DFT results

We ran LAK ΔSCF on r2SCAN geometries on the nearest metal to an H on metal at interstitial H (charge -1) in InGaZnO4 (amorphous, quench rate = 3 K/ps) (remark: not checked against measurements; a learned potential made the glass; most sites include a lasting rearrangement of the glass; most sites probably have a lower form) and found that its In 3d binding energy shift scatter (1σ, 7 sites where the selected atom is In) is 0.32 eV and its Zn 2p binding energy shift scatter (1σ, 15 sites where the selected atom is Zn) is 0.21 eV. When a metal with a share of the trapped electrons at interstitial H (charge -1; with two electrons trapped on metals) in amorphous indium gallium zinc oxide with an atomic ratio of In:Ga:Zn = 4:2:3 is calculated with LAK ΔSCF on r2SCAN geometries (remark: not checked against measurements; a learned potential made the glass; most sites may ionize in a larger cell; some sites include a lasting rearrangement of the glass; most sites are probably less stable than at charge +1), the In 3d binding energy shift scatter (1σ, 28 sites where the selected atom is In) is 0.30 eV and the Zn 2p binding energy shift scatter (1σ, 5 sites where the selected atom is Zn) is 0.33 eV. When the nearest metal to an H on metal at an O vacancy holding two H (charge +2) in In2O3 (amorphous) is calculated with HSE06 ΔSCF on r2SCAN geometries (remark: not checked against measurements; a learned potential made the glass), the In 3d binding energy shift scatter (1σ, 4 sites where the selected atom is In) is 0.19 eV. We ran r2SCAN ΔSCF on the nearest metal to an H on metal at an O vacancy holding one H (charge +1) in amorphous indium gallium zinc oxide with an atomic ratio of In:Ga:Zn = 3:1:1 (remark: not checked against measurements; a learned potential made the glass; some sites include a lasting rearrangement of the glass) and found that its In 3d binding energy shift scatter (1σ, 5 sites where the selected atom is In) is 0.17 eV.